According to r2SCAN, Rh4GaSi3 (R3) has a worst-axis ρ0λ of 16.2 ×10⁻¹⁶ Ω m².
According to r2SCAN+rVV10, Sr2InSnN (P21/m) has an ε1 at 633 nm of 13 and an ε″(633 nm) of 11.
According to r2SCAN, Ti2Mn5AlB2 (P4/mbm) has a Fermi-level density of states of 0.52 per eV per atom.
At the r2SCAN level, YCuAs2 (I4/mmm) shows a Drude plasma frequency of 5.33 eV, a root-mean-square Fermi velocity of 10.9 ×10⁵ m/s, a ρ0λ product of 21.2 ×10⁻¹⁶ Ω m², a lowest Drude plasma frequency of 1.20 eV, a maximum plasma frequency of 6.47 eV and a best-axis ρλ of 14.5 ×10⁻¹⁶ Ω m².
At the r2SCAN+rVV10 level, MgSbBr6 (R-3m) shows a N(EF) with SOC of 0.43 per eV per atom.
At the r2SCAN+rVV10 shifted to the HSE06 gap level, C4H2Cl2N4O2 (C2/c) shows a long-wavelength refractive index of 1.86, an optical dielectric constant of 3.44, a n(589 nm) of 1.93, a static electronic birefringence of 0.389, a double refraction for 589 nm light of 0.464 and a constringence of 14.
At the r2SCAN level, CrRh2Zn (P4/mmm) shows a magnetic moment of 0.00 Bohr magnetons per atom.
According to r2SCAN, Sr3Ni4Ir2 (C2/m) has a shear modulus G of 33.7 GPa, a Young's modulus of 88.1 GPa, a Poisson's ratio ν of 0.31, a D_calc of 8.13 g cm⁻³, a bulk modulus of 72.4 GPa and a universal anisotropy index A^U of 2.6.
At the HSE06 level, CeTbEr2N4 (P2/m) (remark: 4f levels left out) shows a calculated electronic band gap of 0.00 eV.
At the r2SCAN+rVV10 level, KCaInCl6 (P-31c) shows an electron effective mass of 1.10 m_e.
At the r2SCAN level, CaHoCuSe3 (Cmcm) shows a splitting of the top two valence bands of 0.00 eV.
According to r2SCAN, Pd2Cu2Au3 (C2/m) has a distance between the nearest palladium and copper atoms of 2.65 Å, a distance between the nearest palladium and gold atoms of 2.75 Å and a dNN(Au–Au) of 2.76 Å.
According to r2SCAN, Sr2Pt4AuAs3 (P-4m2) has a Drude plasma frequency of 4.20 eV, a root-mean-square Fermi velocity of 5.97 ×10⁵ m/s, a ρ0λ product of 16.9 ×10⁻¹⁶ Ω m², a lowest Drude plasma frequency of 3.09 eV, a maximum plasma frequency of 4.66 eV and a best-axis ρλ of 13.6 ×10⁻¹⁶ Ω m².
According to r2SCAN, SrYIn4O8 (R3m) has a Drude plasma frequency of 2.36 eV, a root-mean-square Fermi velocity of 5.38 ×10⁵ m/s, a ρ0λ product of 48.9 ×10⁻¹⁶ Ω m², a lowest Drude plasma frequency of 2.15 eV, a maximum plasma frequency of 2.72 eV and a best-axis ρλ of 38.0 ×10⁻¹⁶ Ω m².
At the r2SCAN+rVV10 level, Ba5As2 (C2/c) shows a Vzz(As) of -4.16 ×10²¹ V/m², an asymmetry parameter η of the As EFG tensor of 0.84, an unsigned quadrupole coupling constant (QCC) of As of 31.3 MHz and a position of the highest-frequency peak in the arsenic NQR spectrum of 17.4 MHz.
At the r2SCAN level, Li4P2O8·4H2O (P21/c) shows a shear modulus G of 21.1 GPa, a Young's modulus of 54.2 GPa, a Poisson's ratio ν of 0.28, a D_calc of 1.98 g cm⁻³, a bulk modulus of 40.9 GPa and a universal anisotropy index A^U of 0.19.